When the dissociation of adsorbed SiBr4 into adsorbed SiBr3 and Br on Mo/Si-terminated tetragonal MoSi2(110) is calculated with optB88-vdW//rev-vdW-DF2 (remark: not checked against measurements), the energy of reaction with all species adsorbed separately is -0.57 eV.

We ran r²SCAN+rVV10 on the etch step (*Ge)GeHCl2 → *GeH + GeCl2(g) (GeCl2 leaving) on Ge(111) surface with each topmost Ge atom bonded to one H atom (supercell cross-section 1.25 nm²) (remark: this method missed its lab check on desorption) and found that its ΔE for the reaction giving separated products is 1.15 eV.

We ran RPBE//rev-vdW-DF2 on the reaction TaH3Cp2* → TaH3(Cp)* + (Cp)* on N-terminated ε-TaN(10-11) (remark: this method puts whole depositions too far uphill; an adsorbate's ring lies on the surface, and has nearly left its metal) and found that its energy of reaction with all species adsorbed separately is -1.85 eV.

When *CH2CH(CH2)O → *CH2CHCH2 + *O over Rh(100) is calculated with rev-vdW-DF2 (remark: not checked against measurements), the energy of reaction with all species adsorbed separately is -0.62 eV.

When the reaction Hf(cyclo[CCHCHCHCH])(Cp)* → Hf(Cp)* + cyclo[CCHCHCHCH]* on Hf/N-terminated HfN(100) is calculated with rev-vdW-DF2 (remark: this method puts whole depositions too far uphill), the energy of reaction with all species adsorbed separately is 1.20 eV.

When the reaction AsH2* → AsH* + H* (decomposition of an adsorbed fragment; the group's H moves to a surface P atom that is three or more bonds from its site) at two bonded surface atoms (In-AsH2 and P-H) on otherwise clean InP(110) (1.47 nm² cell) is calculated with RPBE//r²SCAN+rVV10 (remark: not checked against measurements), the reaction energy (negative = exothermic) is 0.59 eV.

When the ligand transfer O* + BBr3 → O-BBr2* + Br*, which hands Br to a top Y atom (originally bonded to 5 O) on clean Y2O3(111) slab with the bixbyite structure (1.94 nm^2 surface supercell) is calculated with rev-vdW-DF2//r²SCAN+rVV10 (remark: not checked against measurements; the ligand ends on another atom), the energy of reaction at the most stable site found, referenced to the separated reactants is -4.02 eV.

We ran rev-vdW-DF2 on the surface reaction SiCl4* → SiCl3* + Cl* on CsCl-type RuSi (110), Ru/Si-terminated, carrying 14.4 Si per nm² beforehand (cell cross-section 0.97 nm^2) (remark: not checked against measurements; the surface itself rearranges) and found that its energy of reaction with all species adsorbed separately is -0.73 eV.

When the reaction Al(iPr-amd)I* → Al(iPr-amd)* + I* on Al-terminated Ni2Al3(10-11) (iPr-amd: N,N'-diisopropylacetamidinate) is calculated with r²SCAN+rVV10//rev-vdW-DF2 (remark: this method puts whole depositions too far uphill), the energy of reaction with all species adsorbed separately is 0.07 eV.

We ran r²SCAN+rVV10//rev-vdW-DF2 on the reaction W(cyclo[CCHCHCHCHCH])* → W* + cyclo[CCHCHCHCHCH]* on Si-terminated tetragonal WSi2(112) precovered with 14.5 Si per nm² (cell cross-section 1.24 nm^2) (remark: this method puts whole depositions too far uphill; the surface itself rearranges; the layer rearranges into a higher form than its reference, and a lower one may exist; an adsorbed state may be short-lived; the layer rearranges into a lower form than its reference; the search may have missed a lower arrangement of the layer) and found that its energy of reaction with all species adsorbed separately is -0.26 eV.

When the surface reaction Al(N(CH3)2)2(ads) + RuCl2(CO)3(ads) → Al(N(CH3)2)2Cl(ads) + RuCl(CO)3(ads) on Al/Ru-terminated RuAl(110) is calculated with r²SCAN+rVV10//rev-vdW-DF2 (remark: this method puts whole depositions too far uphill; the slab's lower magnetic state isn't used), the energy of reaction with all species adsorbed separately is -1.32 eV.

When the etch step (*Si)2(*SiH)SiH + F2(g) → (*Si)2SiHF + *SiHF (F2 breaking the Si-Si dimer bond; biaxially strained by -2%) on H/Si(100)-(2×1) with H-Si-Si-H dimers (supercell cross-section 1.14 nm²) is calculated with HSE06-D3(BJ)//r²SCAN+rVV10 (remark: not checked against measurements; the molecule's second half may instead land elsewhere or escape), the product energy minus the sum of the isolated reactant energies is -7.64 eV.

When the reaction AsH2* → AsH* + H* (decomposition of an adsorbed fragment; the group's H moves to a surface As atom that is three or more bonds from its site) at two bonded surface atoms (In-AsH2 and As-H) on otherwise unpassivated InAs(110) surface (periodic surface cell, 1.57 nm²) is calculated with HSE06-D3(BJ)//r²SCAN+rVV10 (remark: not checked against measurements; the surface rearranged as it relaxed), the reaction energy (negative = exothermic) is 0.89 eV and the reaction energy to the product, at the best site found is 1.47 eV.

We ran RPBE//rev-vdW-DF2 on the reaction SiH2Cl2* → SiH2Cl* + Cl* on Ni-terminated δ-Ni2Si(100) (axes b < a < c) precovered with 5.7 Cl per nm² (1.05 nm² cell) (remark: not checked against measurements; the layer rearranges into a higher form than its reference, and a lower one may exist) and found that its energy of reaction with all species adsorbed separately is 0.02 eV.

When *CH3CHCH3 → *CH3CHCH2 + *H on the N/Ti-terminated TiN(100) facet is calculated with RPBE//rev-vdW-DF2 (remark: not checked against measurements), the energy of reaction with all species adsorbed separately is 0.76 eV.

We ran r²SCAN+rVV10//rev-vdW-DF2 on SiCl2* dissociation to SiCl* + Cl* over Si-terminated HfSi(210) (lattice constants b < c < a) (remark: not checked against measurements) and found that its energy of reaction with all species adsorbed separately is -0.30 eV.

When the ligand transfer F* + BCl3 → Cl* + BFCl2, which hands Cl to a top Al atom (originally bonded to 2 O and 2 F; already with 2 Cl in place of as many F) on fluorinated alpha-Al2O3(0001), 10.2 F/nm² (1.37 nm^2 surface supercell) is calculated with HSE06-D3(BJ)//r²SCAN+rVV10 (remark: not checked against measurements; the ligand ends on another atom; the starting surface has a lower form), the energy of reaction between the separated reactants and the separated products is -0.47 eV.

When the reaction Cl* + H* → HCl(g) (recombinative desorption) at the two atoms of the upper terrace's last dimer (Ge-Cl and Ge-H) on otherwise H-passivated Si(001)-2×1 surface with rebonded SB steps (periodic surface cell, 4.73 nm²) is calculated with rev-vdW-DF2//r²SCAN+rVV10 (remark: not checked against measurements), the overall reaction energy, products separated is 1.85 eV.

We ran r²SCAN+rVV10//rev-vdW-DF2 on MoBr3* → MoBr2* + Br* on the Si-terminated Mo5Si3(110) surface (remark: this method puts whole depositions too far uphill) and found that its energy of reaction with all species adsorbed separately is -0.41 eV.

We ran r²SCAN+rVV10//rev-vdW-DF2 on adsorbed Al(C2H5)I2 → adsorbed Al(C2H5)I + adsorbed I on η2-CuAl(001) with Al/Cu termination, lattice axes labelled so that b < c < a (remark: this method puts whole depositions too far uphill) and found that its energy of reaction with all species adsorbed separately is 0.23 eV.

We ran optB88-vdW//rev-vdW-DF2 on the elementary step NH* + O* → OH* + N* on NiAl(100) with Al termination (remark: not checked against measurements) and found that its energy of reaction with all species adsorbed separately is 0.31 eV.

When the reaction H2* → 2 H* on Al-terminated Al3Ti(110) precovered with 3.6 N(CH3)2 per nm² (1.4 nm² cell) is calculated with RPBE//rev-vdW-DF2 (remark: not checked against measurements), the energy of reaction with all species adsorbed separately is -0.43 eV.

When the reaction B(CH3)3(g) → B(CH3)2* + CH3* (dissociative adsorption) at two neighbouring top atoms (bare C and bare C) on 4H-SiC(000-1) that is otherwise covered with H (periodic surface cell, 0.98 nm²) is calculated with ωB97M-V//r²SCAN+rVV10 (remark: not checked against measurements), the reaction energy with the separated reactants as the zero of energy, to the product is -4.15 eV.

When *SiHF → *SiH + *F on the Si/Ti-terminated Ti5Si3(0001) facet is calculated with optB88-vdW//rev-vdW-DF2 (remark: not checked against measurements; the program warned about an electronic state), the energy of reaction with all species adsorbed separately is -0.93 eV.